crystal & symmetry & theory & result \\
\hline
Hf3Bi & Cmcm, #63 & r²SCAN & electronic density of states N(E_F) with SO coupling 0.84 per eV per atom \\
FrInBi2 & C2/c, #15 & r2SCAN+rVV10 & electronic density of states N(E_F) with SO coupling 0.19 per eV per atom \\
NiPt9Al2 & P4/mmm & r²SCAN & electronic density of states N(E_F) with SO coupling 0.92 per eV per atom; binding energy per atom relative to free atoms (SOC included) 5.31 eV/atom \\
KH2Te & Cmcm & r²SCAN & electronic density of states N(E_F) with SO coupling 0.07 per eV per atom \\
Ca2Ir2GaSn3 & Cm, #8 & r²SCAN & electronic density of states N(E_F) with SO coupling 0.40 per eV per atom \\
Ag2GeTe3 & Imm2, #44 & r2SCAN+rVV10 & electronic density of states N(E_F) with SO coupling 0.16 per eV per atom \\
BaMgAg2Au & Imm2 & r²SCAN & electronic density of states N(E_F) with SO coupling 0.46 per eV per atom \\
Ni2IrZnB & P4/mmm, #123 & r²SCAN & electronic density of states N(E_F) with SO coupling 0.15 per eV per atom; binding energy per atom relative to free atoms (SOC included) 4.81 eV/atom \\
La2MgAg4Sn3 & P-4m2, #115 & r²SCAN & electronic density of states N(E_F) with SO coupling 0.37 per eV per atom \\
CoRh4Pt5 & Pmmm, #47 & r²SCAN & electronic density of states N(E_F) with SO coupling 1.34 per eV per atom; binding energy per atom relative to free atoms (SOC included) 5.18 eV/atom \\
MnPa4O10 & I4/m & r²SCAN & electronic density of states N(E_F) with SO coupling 0.57 per eV per atom \\
Ir6Zn5Sn & Immm, #71 & r²SCAN & electronic density of states N(E_F) with SO coupling 0.35 per eV per atom \\
Hf3CuAu2Zn3 & P-62m & r²SCAN & electronic density of states N(E_F) with SO coupling 0.25 per eV per atom \\
Sc2IrPd & P4/mmm & r²SCAN & electronic density of states N(E_F) with SO coupling 0.46 per eV per atom \\
Pt2AlSi & P21/m & r²SCAN & electronic density of states N(E_F) with SO coupling 0.31 per eV per atom; binding energy per atom relative to free atoms (SOC included) 5.42 eV/atom \\
HfTaSe & P4/nmm, #129 & r2SCAN+rVV10 & electronic density of states N(E_F) with SO coupling 0.62 per eV per atom \\